First-principles data

Calculations on gaseous SiCl3(NCO) (name: trichloro(isocyanato)silane) with binary-encounter-Bethe (BEB) theory on G0W0 levels//ωB97X-D3(BJ) (remark: not checked against measurements) yield a σ_ion (total, electron impact, 100 eV) of 16.0 Å², a σ_ion (total, electron impact, 200 eV) of 12.8 Å², a σ_ion (total, electron impact, 500 eV) of 7.50 Å² and a σ_ion (total, electron impact, 1000 eV) of 4.54 Å². With transition-state theory on rev-vdW-DF2 with r²SCAN+rVV10's prefactor, we obtain for a single Ta adatom on clean MgO(100) (remark: the same calculation in r2SCAN+rVV10 missed its lab check on barriers; functionals disagree on its spin) a rate constant k_hop(25 °C) per path, easiest direction of 1.9 s⁻¹, a rate constant k_hop(100 °C) per path, easiest direction of 450 s⁻¹, a rate constant k_hop(250 °C) per path, easiest direction of 230000 s⁻¹ and a rate constant k_hop(400 °C) per path, easiest direction of 7.4e+06 s⁻¹. With r²SCAN+rVV10, we obtain for a shorted capacitor of tetragonal (P42/nmc) ZrO2 (100) between Ru(0001) electrodes (8 cation planes thick, clamped to the polar phase's lattice, pseudocubic indices, fourfold axis in the plane along the polar phase's long axis, hcp Ru strained to fit the film, abrupt single-domain model) (remark: not checked against measurements; the electrode is strained by up to 5.5%; the film's middle turned polar) an energy difference ΔE with respect to the equivalent polar-film capacitor of 41 meV per formula unit. Calculations on an O atom (neighbours Ga at 1.86 Å (which has 4 O), Ga at 2.02 Å (5 O), In at 2.12 Å (6 O), In at 2.18 Å (6 O)) in amorphous indium gallium zinc oxide with an atomic ratio of In:Ga:Zn = 3:2:1 (quenched sample no. 5, free of defects, convolved with a 1 eV broadening function, energies calibrated on the observed peak of ZnO) with LAK with a full core hole on r²SCAN geometries (remark: not checked against measurements; a learned potential made the glass) yield an O K-edge absorption intensity at the top of peak 1 of 2 (as a cross section) of 1.21 Mb and a peak absorption cross section at the oxygen K edge (2nd peak out of 2) of 0.73 Mb. Calculations on the aqueous cleavage of the Sn-O bond of Sn(OH)3-OSn(OH)3 (a cluster model of SnO2) by water (helped by NH3) (3 further explicit waters, etchant at 1 mol/L, hydrolysis) with PBE0-D3(BJ)/SMD//B3LYP-D4 (remark: this method missed its lab check; the metal has fewer neighbors than in many solids, so may react far more easily than its film; the metal may hold too few waters; ωB97M-V's barriers on metals are below measured ones; forms with a further bridge, which can be much lower, were left out) yield a Gibbs energy of activation at 25 °C taken as the largest increase from the reactants or any preceding minimum of 44.6 kJ/mol and a log10 of the reaction rate per bond in 1/s from the Eyring equation at 25 °C with 1 M etchant of 5.0. With r²SCAN+rVV10, we obtain for the band of the torsion of CH3 bonded to N (mixed with the skeletal bend at Hf bonded to three N and S; 2 modes per cell) at the reacting site after the step S-H* + Hf(NMe2)4 → S-Hf(NMe2)3* + HNMe2 on Ge(100)-(2×1), with one SH and one H on each dimer, and every SH on the same side of the row (1.3 nm² cell) (remark: not checked against measurements; the product may have lower forms) a surface-normal component of the infrared intensity per cell of 0.8 km/mol. With optB86b-vdW, we obtain for a bilayer of α-In2Se3-type In2Te3 (fourfold side up) on α-In2Se3-type In2Te3 (fourfold side down) in AbBcA BaCcB stacking (sites lettered from the bottom, anions in capitals) (remark: not checked against measurements; a layer's own planes slip at some shifts, so it may keep its form only by symmetry) a VBM relative to the vacuum level above of -4.642 eV and a conduction band minimum relative to the top vacuum level of -4.290 eV. Calculations on an In atom (bonded to 6 O; 3.33 Å from the defect) at an O vacancy with one H 2.5 Å away (charge -1; as H on metal; the missing O was bonded to 3 In and 1 Ga; the metals nearest to the vacant site are Ga at 1.6 Å, In at 2.1 Å, In at 2.2 Å, In at 2.4 Å and In at 3.6 Å) in amorphous indium gallium zinc oxide with an atomic ratio of In:Ga:Zn = 10:1:1 with DFT-r2SCAN (remark: not checked against measurements; a learned potential made the glass; the structure isn't a minimum in HSE06; metals trap two of the electrons, and in HSE06 such forms are almost never as stable as charge +1; without the cell's charged background, about 0.2 eV higher per unit of positive charge; with the core hole its sign may differ) yield an initial-state chemical shift of the In 1s binding energy from its mean in the defect-free film of 0.24 eV and a ΔEB(In 1s, initial state) with respect to the same site in the defect-free cell of 0.04 eV. With PBEsol on HSE06 geometries, we obtain for a pair made of a substitutional Ge dopant and interstitial C in C (space group Fd-3m, #227) (+1 charge state, S = 1/2, symmetry close to C1) a total carbon spin population of 0.99 electrons and a total germanium spin population of 0.01 electrons. With PBEsol ΔSCF on r²SCAN geometries, we obtain for a pair made of Ga at the Zr position and La at the Zr position in monoclinic O2Zr (charge -2, atom: O with 3 Zr at 2.03 to 2.13 Å, 2.9 Å from the defect) (remark: such values missed their lab check) an O 1s XPS chemical shift vs. the equivalent site in the defect-free crystal of -1.02 eV and an O 1s BE shift referenced to the mean over O sites in the pristine host of -0.80 eV. With DFT-r2SCAN, we obtain for O vacancy with added H near the amorphous ZrO2/amorphous Al2O3 interface (z = 0.9 Å into amorphous Al2O3, with z = 0 at interface 1) (remark: one site in one model; shallow levels aren't counted; the passivant doesn't stay bonded at the defect; a nearby site is lower; a lower state of another sort isn't counted; includes a wider rearrangement of the stack; its depth differs with its charge) a stable charge state at the a-ZrO2 VBM of 3 e and a stable defect charge for the Fermi level at the bottom of the conduction band of amorphous ZrO2 of 0.00 e. With HSE06 on r²SCAN geometries, we obtain for an O atom (bonded to 2 Ga and 1 Zn; 3.52 Å from the defect) at interstitial H (charge -1; as a hydroxyl; nearest metals Ga at 2.4 Å, Ga at 2.6 Å, Ga at 2.9 Å, Zn at 3.0 Å and Ga at 3.1 Å) in amorphous Ga-Zn oxide (Ga:Zn = 2:1) (remark: such values missed their lab check; a learned potential made the glass; metals trap two of the electrons) a ¹⁷O quadrupolar coupling constant C_Q of 4.88 MHz.